{"compound": "Sr2Bi2O5 (100) surface", "space_group": "Pnma", "system": "O-terminated, with Bi beneath", "method": "DFT-r2SCAN", "azimuthally averaged tensile surface stress [N/m]": 0.4}
{"compound": "In2F3 (20-1) surface", "space_group": "C2/m", "system": "F-terminated, with In beneath", "method": "DFT-r2SCAN", "azimuthally averaged tensile surface stress [N/m]": -0.4}
{"compound": "Y5Co5Ga (011) surface", "space_group": "Cmcm", "system": "Y-terminated, with YCo2 beneath", "method": "DFT-r2SCAN", "azimuthally averaged tensile surface stress [N/m]": 1.2}
{"compound": "C9H10CeNO12", "space_group": "P-1", "system": "(100) surface, ending in H over O (out of HO), H (out of HO) and 2 O", "method": "r2SCAN+rVV10", "azimuthally averaged tensile surface stress [N/m]": 0.2}
{"compound": "LuMoO4Br (01-1) surface", "space_group": "P-1", "system": "O-terminated, with Br and Lu beneath", "method": "DFT-r2SCAN", "azimuthally averaged tensile surface stress [N/m]": 0.3}
{"compound": "CaAg2 (011) surface", "space_group": "Imma", "system": "CaAg-terminated, with Ag beneath", "method": "DFT-r2SCAN", "azimuthally averaged tensile surface stress [N/m]": 0.2}
{"compound": "Mg5CrRh6", "space_group": "Immm", "system": "(011) surface, ending in half a plane of Mg over Rh, Mg and Rh", "method": "DFT-r2SCAN", "azimuthally averaged tensile surface stress [N/m]": 0.9}
{"compound": "NiPt3Si4", "space_group": "P21/m", "system": "(10-1) surface, ending in PtSi over Pt", "method": "DFT-r2SCAN", "azimuthally averaged tensile surface stress [N/m]": 2.9}
{"compound": "gamma-boron (011) surface", "system": "B-terminated, with B, B and B beneath", "method": "DFT-r2SCAN", "azimuthally averaged tensile surface stress [N/m]": -1.7}
{"compound": "marcasite-type RuTe2", "space_group": "Pnnm", "system": "(110) surface, ending in Te over Te and 2 Ru", "method": "DFT-r2SCAN", "azimuthally averaged tensile surface stress [N/m]": 1.2}
{"compound": "Sc5Te2", "space_group": "Cmcm", "system": "(001) surface, ending in Sc5Te2 over Sc5Te2", "method": "DFT-r2SCAN", "azimuthally averaged tensile surface stress [N/m]": 1.9}
{"compound": "Ta3Ga2", "space_group": "P4/mbm", "system": "(110) surface, ending in half a plane of Ta2Ga2 over Ga", "method": "DFT-r2SCAN", "azimuthally averaged tensile surface stress [N/m]": 3.0}
{"compound": "Mg2CdTe3 (010) surface", "space_group": "Cc", "system": "MgCdTe2-terminated, with Mg2Te2 beneath", "method": "r2SCAN+rVV10", "azimuthally averaged tensile surface stress [N/m]": 0.2}
{"compound": "α-yttrium dicarbide (001) surface", "system": "C-terminated, with Y beneath", "method": "DFT-r2SCAN", "azimuthally averaged tensile surface stress [N/m]": 1.9}
{"compound": "Fe7Pt", "space_group": "Im-3m", "system": "(211) surface, ending in half a plane of Fe over Fe3Pt", "method": "DFT-r2SCAN", "azimuthally averaged tensile surface stress [N/m]": 1.8}
{"compound": "SrPd2Si2", "space_group": "I4/mmm", "system": "(103) surface, ending in Pd over Si", "method": "DFT-r2SCAN", "azimuthally averaged tensile surface stress [N/m]": 0.3}
{"compound": "CsHg (001) surface", "space_group": "P-1", "system": "Hg-terminated, with Cs beneath", "method": "DFT-r2SCAN", "azimuthally averaged tensile surface stress [N/m]": 0.1}
{"compound": "Ba2SiP2 (001) surface", "space_group": "P2_1/c", "system": "Si-terminated, with Ba beneath", "method": "r2SCAN+rVV10", "azimuthally averaged tensile surface stress [N/m]": 0.4}
{"compound": "Ti2Mo2Ru (101) surface", "space_group": "I4/mmm", "system": "terminated by half a layer of Ru, with Mo beneath", "method": "DFT-r2SCAN", "azimuthally averaged tensile surface stress [N/m]": 1.6}
{"compound": "InF2 (111) surface", "space_group": "C2/c", "system": "F-terminated, with F beneath", "method": "DFT-r2SCAN", "azimuthally averaged tensile surface stress [N/m]": 0.1}
{"compound": "RuNbO4 (110) surface", "space_group": "I4_1md", "system": "terminated by 2 O, with RuNb beneath", "method": "DFT-r2SCAN", "azimuthally averaged tensile surface stress [N/m]": -1.3}
{"compound": "VB3", "space_group": "R-3m", "system": "(10-11) surface, ending in B over B and B", "method": "DFT-r2SCAN", "azimuthally averaged tensile surface stress [N/m]": 3.5}
{"compound": "c-titanium disulfide (110) surface", "system": "terminated by half a layer of TiS2, with TiS2 beneath", "method": "DFT-r2SCAN", "azimuthally averaged tensile surface stress [N/m]": -0.1}
{"compound": "Ta2CN (110) surface", "space_group": "P4/mmm", "system": "Ta2CN-terminated, with Ta2CN beneath", "method": "DFT-r2SCAN", "azimuthally averaged tensile surface stress [N/m]": 6.4}